DFT results

compound	case	theory	remark	result
gaseous Ru(C6H6)(cod)	name: (benzene)(1,5-cyclooctadiene)ruthenium	binary-encounter-Bethe (BEB) theory on Hartree-Fock orbitals with an ωB97M-V threshold	not checked against measurements; Hartree-Fock's electronic state may differ from DFT's	maximum total electron ionization cross section σ_max 38.9 Å²; electron energy at the ionization cross section maximum 74 eV
4H-SiC	Mo hopping between interstitial positions, path: the lowest for long-range travel within one plane, charge +1	HSE06	a rival form or path lies close; the supercell may bias an open shell's anisotropy; not checked against measurements	lowest eigenvalue of the saddle-point elastic dipole tensor relative to the orientation-averaged ground state (positive for lattice expansion) -3.3 eV; middle principal value of the elastic dipole difference between the transition state and the orientational average of the ground state, positive for expansion 8.0 eV; largest principal value of the saddle-point elastic dipole tensor relative to the orientationally averaged ground-state dipole tensor (positive for lattice expansion) 16.4 eV
(112) surface of tetragonal (P42/nmc) HfO2	indexed on the primitive cell, with water at a chemical potential of -1.0 eV from a free molecule's energy at 0 K, lowest termination found	r2SCAN+rVV10	not checked against measurements	water coverage 8.2 H2O per nm²
SiCl₄ adsorbed at the bare (100) facet of NiO	not dissociated, surface concentration 0.73E14 cm-2	rev-vdW-DF2//r2SCAN+rVV10	not checked against measurements; no Hubbard U	binding energy to the surface (negative if bound) -1.63 eV
Cu + Mo system (two neutral atoms in free space)	most stable electronic state found, E = 0 for the dissociated atoms	scalar-relativistic MP2	not checked against measurements	pair interaction energy at an interatomic distance of 0.7 Å 560.4 eV; pair interaction energy at an interatomic distance of 0.8 Å 320.9 eV; pair interaction energy at an interatomic distance of 0.9 Å 192.7 eV; pair interaction energy at an interatomic distance of 1.4 Å 18.30 eV; pair interaction energy at an interatomic distance of 1.8 Å 2.137 eV; pair interaction energy at an interatomic distance of 2 Å -0.074 eV
gas-phase reaction NiCl2 → NiCl + Cl	-	PBE0-D3(BJ)	-	enthalpy of reaction at 298 K 375.1 kJ/mol; entropy change of the reaction at 298 K and 1 bar 123 J/(mol K)
third transition state in the aqueous cleavage of the Si-O bond of SiF3-OSi(OH)3 (a cluster model of SiO2) by water (helped by HF)	3 further explicit waters, etchant at 1 mol/L, associative path; at this point: H transfer	ωB97M-V/SMD//B3LYP-D4	-	Si-O WBO (bond to leaving group) 0.44; IAO atomic charge at the Si centre 2.03 e; net atomic charge of the leaving O from IAO population analysis -0.90 e
amorphous InGaZnO₄ cooled from the melt at 270 K/ps	In atom (neighbours O at 2.05, 2.13, 2.14, 2.15 and 2.27 Å; nearest metal Ga at 2.99 Å; 3.97 Å from the defect) at an O vacancy holding one H (charge 0; as H on metal; the missing O was bonded to 2 In and 1 Zn; nearest metals In at 1.8 Å, In at 2.0 Å, In at 2.6 Å, Ga at 3.2 Å and Ga at 3.3 Å)	HSE06 on r2SCAN geometries	not checked against measurements; a learned potential made the glass; this method's Ga and In couplings were 30 to 70% too small in two measured radicals; the isotropic part lacks core polarization; this form is never the stable one in HSE06	a_iso(¹¹⁵In) 523 MHz; smallest-magnitude principal value of the ¹¹⁵In hyperfine tensor 487 MHz; ¹¹⁵In A-tensor principal value (middle by absolute value) 489 MHz; strongest principal hyperfine coupling to the indium-115 nucleus 593 MHz
Ca on the Al site at the 180° domain boundary on the (112̄0) plane in wurtzite AlN	inversion domain boundary of armchair type, q = -1, areal defect density 1/(107 Å²)	r2SCAN+rVV10	-	shortest bond length of Ca at its most favorable position at the domain wall 2.19 angstrom; net atomic charge of Ca from Bader analysis, most stable site at the DW 1.41 e; distance from Ca to its nearest bonded neighbour in the preferred domain 2.19 angstrom; Bader charge of Ca in its preferred domain 1.41 e
gas-phase reaction InH2(tBu) → InH3 + Me2C=CH2	-	PBE0-D3(BJ)	-	absolute value of the TS imaginary frequency 989 cm⁻¹; d(C-H) of the breaking bond in the transition state 1.639 angstrom; d(In-C) of the breaking bond in the transition state 2.383 angstrom; length of the incipient In-H bond at the first-order saddle point 1.863 angstrom
H₂F₃⁻-mediated Si–N bond breaking in the Si(NHSiH₃)₃-NH₂ cluster model of silicon nitride in water	plus 3 explicit H2O, etchant conc. 1 M, proceeding associatively	ωB97M-V/SMD//B3LYP-D4	this method missed its lab check	E_elec(RC) rel. to isolated reactants -71.4 kJ/mol; electronic energy change from the separated reactants to the first transition state (forming the Si-F bond) -62.5 kJ/mol; electronic energy of the intermediate adduct with respect to the isolated reactants -130.5 kJ/mol; electronic energy of TS2 (Si-N bond cleavage and H transfer) relative to the separated reactants -89.0 kJ/mol; electronic energy of the post-reaction complex with respect to the separated reactants -178.1 kJ/mol
amorphous 1:1:4 indium-gallium-zinc oxide	Zn atom (with a share of the trapped electrons; neighbours O at 1.87, 2.00 and 2.49 Å; nearest metal Zn at 2.48 Å; 1.58 Å from the defect) at an O vacancy holding one H (charge -1; as H on metal; the missing O was bonded to 1 In, 1 Ga and 2 Zn; nearest metals Zn at 1.6 Å, In at 1.6 Å, Zn at 2.1 Å, Zn at 2.4 Å and Ga at 2.9 Å)	LAK ΔSCF on r2SCAN geometries	not checked against measurements; a learned potential made the glass; it may ionize in a larger cell; metals trap two of the electrons, and in HSE06 such forms are almost never as stable as charge +1; without the cell's charged background, about 0.2 eV higher per unit of positive charge	ΔBE(Zn 2p) relative to the Zn mean in the defect-free film 0.01 eV